DFT results

Compound	Symmetry	Case	Theory	Remark	Surface energy [J/m^2]	experiment
NaBiO2 (001) surface	No. 15	7.2 Å thick layer	revPBE	doubtful: it includes the strain energy of another functional's geometry	0.33	-
AlIn5N6 (10-10) surface	No. 157	15.8 Å thick layer	DFT (LDA)	doubtful: it includes the strain energy of another functional's geometry	1.61	-
CuPt-ordered Ga2AsSb	R3m	(11-20) surface, 4.2 Å film	MACE-MPA-0 (machine-learned potential)	-	0.40	-
Hg3Zn2SeTe4 (010) surface	No. 8	6.7 Å thick layer	DFT-r2SCAN	doubtful: it includes the strain energy of another functional's geometry	0.22	-
bcc iron (001) surface	No. 229	8.5 Å thick layer	DFT-r2SCAN	doubtful: it includes the strain energy of another functional's geometry	2.31	Fe (Im-3m): mean surface energy 1.95 J/m² (in ultra high vacuum or helium)
Al3PAs2	P3m1	(11-20) surface, 10.0 Å film	DFT-PBE	-	0.75	-
theta-tantalum nitride (11-20) surface	-	7.4 Å thick layer	PET-OMAD-S (machine-learned potential)	-	3.07	-
zinc oxide (110) surface	No. 216	9.8 Å thick layer	Tersoff (force field)	-	0.65	-
TiTe2	Fd-3m	(001) surface, 5.4 Å film	DFT-PBEsol	-	0.42	-
YSc2N3 (001) surface	No. 63	9.3 Å thick layer	MACE-MPA-0 (machine-learned potential)	-	1.14	-
lithium zirconium nitride (10-11) surface	No. 164	5.0 Å thick layer	PET-OMAD-S (machine-learned potential)	-	1.37	-
MoAl5 (10-10) surface	No. 182	8.5 Å thick layer	DFT-r2SCAN	doubtful: it includes the strain energy of another functional's geometry	2.11	-
InGaBi2	P42/nmc	(001) surface, 19.7 Å film	DFT-PBE	-	0.17	-
L10 NiFe (110) surface	-	3.5 Å thick layer	PET-OMat-S (machine-learned potential)	-	2.45	-
cubic silver oxide (111) surface	No. 224	11.1 Å thick layer	DFT-PBE	-	0.48	-
w-boron nitride (11-20) surface	No. 186	7.7 Å thick layer	DFT-PBE	-	2.17	-
Sc3CoC4 (100) surface	No. 71	5.1 Å thick layer	DFT (LDA)	doubtful: it includes the strain energy of another functional's geometry	2.67	-
KNaTe	Pnma	(001) surface, 14.1 Å film	DFT-PBE	-	0.27	-
GaAlN2	P3m1	(11-20) surface, 4.7 Å film	revPBE	doubtful: it includes the strain energy of another functional's geometry	2.04	-
ThSi2-type barium digermanide (110) surface	-	8.4 Å thick layer	DFT-PBEsol	-	0.62	-
Na2CdPb	F-43m	(110) surface, 5.3 Å film	DFT-PBE	-	0.27	-
α-tungsten disilicide (001) surface	-	7.8 Å thick layer	WC	doubtful: it includes the strain energy of another functional's geometry	2.64	-
CdSiNSb (11-20) surface	No. 156	5.9 Å thick layer	DFT-r2SCAN	-	0.50	-
CsRbPtCl6 (110) surface	No. 216	3.7 Å thick layer	DFT-PBEsol	doubtful: it includes the strain energy of another functional's geometry	0.19	-